{"compound": "Be/Si co-substituted wurtzite GaN with cation-site fractions of 16.7% Be and 16.7% Si", "system": "stress-free, one quasi-random Ga32Be8Si8N48 cell", "method": "r2SCAN+rVV10", "Bader charge of N (average) [e]": -1.93}
{"compound": "the reaction AlH(CH3)2* → Al(CH3)2* + H* on Al-terminated Al3Ta(110) precovered with 8.6 Cl per nm²", "system": "1.4 nm² cell", "method": "r2SCAN+rVV10//rev-vdW-DF2", "remark": "the same calculation in rev-vdW-DF2 missed its lab check on clean surfaces' barriers; the layer has a lower arrangement that the search missed; the surface itself rearranges; counts from the reactant's rearranged layer; may include a further rebuilding of the surface; the barrier may be too low, as DFT didn't follow the whole path; it binds differently on the clean surface", "change in transition-state energy from the clean surface, with both energies relative to the gas [eV]": 0.09}
{"compound": "AlN (0001) face with adsorbed fluorine (F/top-layer Al atomic ratio = 0.75)", "system": "surface Al atom (bonded to F and 3 N; 1.8 Å below the adsorbate-free surface's top heavy atom) beside reacted ZnEt2 (split into C2H5Zn (on F) and C2H5 (on Al)), coverage 1.00 per nm²", "method": "PBEsol ΔSCF on r2SCAN+rVV10 geometries", "remark": "its lab check passed, but had no case like this; the slab has an unscreened polarization field; the slab's own field lowers the top's lines by roughly 0.55 eV against the substrate's; its calibration, in a metal, may not carry over; other products may be lower", "binding energy E_b of the aluminum 2p3/2 level with respect to the vacuum level of the surface without adsorbates (calibrated to one measured line) [eV]": 79.83}
{"compound": "CH3 adsorbed on Si-terminated IrSi(011) (axes b < a < c) with 8.9 Cl per nm² adsorbed beforehand", "system": "1.57 nm² cell", "method": "rev-vdW-DF2", "adsorbate net charge from Bader charge analysis [e]": -0.58, "ΔWF on adsorption [eV]": -0.13, "wavenumber of the stiffest harmonic adsorbate mode [cm^-1]": 3063}
{"compound": "magnesium replacing one silicon atom in the topmost atomic plane of the cobalt/silicon-terminated (110) surface of CoSi2", "method": "BEEF-vdW on rescaled rev-vdW-DF2 geometries", "remark": "the same calculation in rev-vdW-DF2 missed its lab check on pure metals", "substitution energy of Mg for Si relative to bulk Mg and bulk Si [eV]": 0.10, "impurity segregation energy, E(this site) − E(same site type 3.8 Å deep) [eV]": -1.05}
{"compound": "4H-SiC", "system": "carbon self-interstitial neighboring titanium at the silicon position, 4H polytype, charge +1, spin 1/2, on the quasi-cubic site of Si, about Cs symmetry, nucleus: Si with 4 C at 1.84 to 1.89 Å, 3.26 Å from the atom with the most spin, mean of 2 alike", "method": "DD-PBE0 on HSE06 geometries", "remark": "this charge is never the stable one; the isotropic part lacks core polarization", "isotropic ²⁹Si hyperfine parameter A_iso [MHz]": -8.19, "anisotropic ²⁹Si hyperfine constant b (A∥ = a + 2b) [MHz]": -0.73}
{"compound": "α-cristobalite SiO2(101) slab terminated by 4.9 single Si–OH groups per nm² of surface", "system": "etch step (*NH)SiF(CH3)2 + HF(g) + NH3(g) → *NH2 + NH3(g) + SiF2(CH3)2(g) (HF breaking the last Si-N back bond, with NH3 as the proton's relay), 1.63 nm² cell", "method": "rev-vdW-DF2//r2SCAN+rVV10", "remark": "not checked against measurements", "ΔE_rxn with reactants and products at infinite separation [eV]": -0.57, "adsorbed product complex energy with respect to the isolated reactants [eV]": -1.21, "energy to remove the two co-adsorbed product molecules to the gas phase [eV]": 0.64}
{"compound": "Cu2Al3", "space_group": "P-3m1, trigonal", "system": "unsupported 0.43-nm-thick nanosheet with (10-10) faces, made, 4 atomic layers, both faces Al-terminated, 300 K, current along [0001]", "method": "r2SCAN meta-GGA", "remark": "not checked against measurements", "ballistic conductance per unit width at E − E_F = -0.2 eV [G₀/nm]": 3.62, "ballistic conductance per unit width at E − E_F = -0.1 eV [G₀/nm]": 4.24, "ballistic conductance per unit width at E − E_F = +0.1 eV [G₀/nm]": 4.19, "ballistic conductance per unit width at E − E_F = +0.2 eV [G₀/nm]": 3.95}
{"compound": "GaAlAs2 (P-4m2) with Cd on 3.12% of the Ga sites (3.4×10²⁰ cm⁻³)", "system": "ordered alloy, periodic array of neutral dopants, at the undoped r2SCAN lattice, no spin-orbit coupling", "method": "TASK on r2SCAN geometries", "remark": "not checked against measurements", "depth of the Fermi level below the VBM [eV]": 0.115, "Fermi level position below the conduction band minimum [eV]": 2.061}
{"compound": "amorphous InZnO_x (In/Zn = 1/1)", "system": "In atom (neighbours O at 2.16, 2.21, 2.23, 2.25 and 2.32 Å; H at 1.80 Å; nearest metal Zn at 2.98 Å; 1.8 Å from the defect) at interstitial H (charge -1; as H on metal; nearest metals In at 1.8 Å, In at 2.7 Å, Zn at 2.9 Å, In at 2.9 Å and Zn at 3.5 Å)", "method": "r2SCAN meta-GGA", "remark": "such values missed their lab check, which had only other elements; a learned potential made the glass; the structure isn't a minimum in HSE06; usually not the lowest form at this charge; the sign means little, as η is near 1", "¹¹⁵In nuclear quadrupole coupling constant (C_Q) [MHz]": 211, "quadrupolar asymmetry parameter η_Q": 0.95}
{"compound": "wurtzite BeO", "space_group": "P63mc", "system": "As on O's site, neutral, 1 unpaired electron, 1e20 defects/cm³", "method": "r2SCAN + T-matrix and Boltzmann transport", "remark": "this method missed its lab check; leaves out scattering by the defect's spin or reorientation", "average defect scattering rate of 3 THz phonons from the force-constant difference alone [ns⁻¹]": 12, "average defect scattering rate of 4 THz phonons from the force-constant difference alone [ns⁻¹]": 59, "average defect scattering rate of 6 THz phonons from the force-constant difference alone [ns⁻¹]": 190, "average defect scattering rate of 8 THz phonons from the force-constant difference alone [ns⁻¹]": 200, "average defect scattering rate of 12 THz phonons from the force-constant difference alone [ns⁻¹]": 150, "average defect scattering rate of 16 THz phonons from the force-constant difference alone [ns⁻¹]": 150}
{"compound": "aqueous Zr(OH)3-OZr(OH)3 + HF2⁻ reaction (Zr–O cleavage, ZrO2 cluster model)", "system": "3 further explicit waters, etchant at 1 mol/L, a path on which the metal first binds the new group", "method": "r2SCAN-D4/SMD//B3LYP-D4", "remark": "this method missed its lab check; includes the metal's uptake of water; the metal may hold too few waters; forms with a further bridge, which can be much lower, were left out", "relative Gibbs energy of the post-reaction complex (25 °C, separated reactants as zero) [kJ mol⁻¹]": -132.8}
{"compound": "amorphous HfO2 bearing 6.7 OH groups per square nanometer", "system": "C atom (in C4H10AlO; bonded to H, O and 2 C) of the adsorbed product of the step O-H* + AlMe2(OiPr) → O-AlMe(OiPr)* + CH4, coverage 0.84 per nm²", "method": "HSE06 ΔSCF on r2SCAN+rVV10 geometries", "remark": "its lab check passed, but had no case like this; one small patch, and a learned potential made the glass; the product may have lower forms", "binding energy E_b of the carbon 1s level with respect to the vacuum level of the surface without adsorbates (calibrated to one measured line) [eV]": 291.17}
{"compound": "corundum-type Ga2O3", "system": "aluminum interstitial, charge +3, no free-carrier scattering, 1e20 defects/cm³, averaged over directions", "method": "PBEsol (partly with r2SCAN force constants) + T-matrix and Boltzmann transport", "remark": "the same calculation in r2SCAN missed its lab check on dopants that give free carriers; the defect's scattering is probably a little low", "reduction in lattice thermal conductivity at 300 K [%]": 26, "additional thermal resistivity at 300 K [m K/kW]": 23}
{"compound": "cleavage of CC(O)CHC(CF2)O* into CCCHC(CF2)O* and O* on the Al/Cu-terminated (101) surface of θ-phase CuAl2", "method": "harmonic transition-state theory on optB88-vdW//rev-vdW-DF2", "remark": "the same calculation in rev-vdW-DF2 missed its lab check on barriers", "200 °C forward rate constant, log10(k/s⁻¹)": 6.3, "300 °C forward rate constant, log10(k/s⁻¹)": 7.6, "400 °C forward rate constant, log10(k/s⁻¹)": 8.6, "base-10 logarithm of the per-site reverse rate constant in s⁻¹ at 300 °C and unit coverages": -3.8}
{"compound": "gaseous ZnC10H15 in the saturated vapor over solid Zn2(C5Me5)2", "system": "molecular crystal, space group P-1, 2 formula units per primitive cell", "method": "r2SCAN-D4//rev-vdW-DF2", "remark": "the same calculation in rev-vdW-DF2 missed its lab check on differences between like compounds; melting and decomposition are ignored; this method overstates metal-organics' vapor pressures, on average over tenfold; a very soft mode may overstate the entropy and pressure", "equilibrium mole fraction at the temperature corresponding to a vapor pressure of 1 mmHg": 4.9e-14}
{"compound": "reaction Co(acac)3* + H* → Co(acac)2* + Hacac* on Al/Co-terminated CoAl(110)", "system": "Hacac: acetylacetone (enol), acac: acetylacetonate", "method": "rev-vdW-DF2", "remark": "this method puts whole depositions too far uphill; the program warned about an electronic state", "ΔE_rxn (species adsorbed separately) [eV]": -1.06}
{"compound": "conversion of surface-bound Si2H6 to surface-bound SiH3SiH2 and one H adatom on Ir(211) with acac preadsorbed at an areal density of 1.6 nm⁻²", "system": "1.82 nm² cell, acac: acetylacetonate", "method": "harmonic transition-state theory on r2SCAN+rVV10//rev-vdW-DF2", "remark": "the same calculation in rev-vdW-DF2 missed its lab check on clean surfaces' barriers; it may split as it lands; the layer has a lower arrangement that the search missed; the search may have missed a lower arrangement of the layer; the saddle is mainly another motion than the bond's breaking; may be too fast, as any rise to the separated fragments isn't counted; a reactant or product has no intact minimum", "200 °C forward rate constant, log10(k/s⁻¹)": 12.3, "300 °C forward rate constant, log10(k/s⁻¹)": 12.3, "400 °C forward rate constant, log10(k/s⁻¹)": 12.3}
{"compound": "amorphous InGaO_x (In/Ga = 1/2)", "system": "In atom (neighbours O at 2.07, 2.09, 2.15, 2.20 and 2.23 Å; nearest metal Ga at 3.18 Å), defect-free, quenched sample 4", "method": "LAK ΔSCF on r2SCAN geometries", "remark": "not checked against measurements; a learned potential made the glass", "XPS chemical shift ΔE_b of the In 3d level relative to its mean in the defect-free film [eV]": 0.02}
{"compound": "cubic BAs", "system": "hydrogen interstitial neighboring an arsenic antisite on the boron site, charge +1, C3v symmetry, local vibrational mode: the 2nd highest of 2, a bend or wag of H across its bond to As, 2-fold degenerate", "method": "HSE06 at r2SCAN's lattice", "remark": "the cell may be too small", "harmonic frequency calculated in the 64-atom host supercell with one k-point [cm^-1]": 1154}
{"compound": "perovskite-phase NaTaO3", "system": "(111) film at -2% biaxial strain, space group P21/c", "method": "DD-PBE0 on r2SCAN+rVV10 geometries", "remark": "not checked against measurements", "theoretical bandgap energy [eV]": 4.64}
{"compound": "cleavage of the Si–O bond in Si(CH3)(OH)2-OSiH3, a molecular model of low-k organosilicate glass, by the OH⁻ ion in water", "system": "1 further explicit water, etchant at 1 mol/L, associative path", "method": "PBE0-D3(BJ)/SMD//B3LYP-D4", "remark": "this method missed its lab check; the change with temperature is unreliable; with so few waters the barrier may be far off", "log10(k_Eyring/s⁻¹) per bond at 80 °C with 1 mol/L etchant": 4.1}
{"compound": "amorphous InGaZnO4 with 6.9 OH per nm²", "system": "band of the O-H stretch of hydrogen-bonded OH bonded to two Zn (one mode per cell) at the reacting site before the step O-SiH2(NEt2)* + H2O → O-SiH2(OH)* + HNEt2 (earlier: SiH2(NEt2)2 binds at O-H and loses NEt2 as HNEt2), 1.2 nm² cell", "method": "DFT (PBEsol)", "remark": "one small patch, and a learned potential made the glass", "average bond length for the stretching mode [angstrom]": 0.989}
{"compound": "an O vacancy in amorphous In-Ga-Zn oxide (In:Ga:Zn = 2:3:1)", "system": "mean over sites", "method": "DD-PBE0 + transition-state theory with r2SCAN prefactors", "remark": "a learned potential made the glass; not checked against measurements; in r2SCAN it would probably ionise first at most sites; a larger cell would probably lower r2SCAN's barrier at most sites", "log10(k/s⁻¹) for the lowest-barrier vacancy jump at 100 °C, q = 0": -11.9, "log10(k/s⁻¹) for the lowest-barrier vacancy jump at 250 °C, q = 0": -4.5, "log10(k/s⁻¹) for the lowest-barrier vacancy jump at 400 °C, q = 0": -0.4}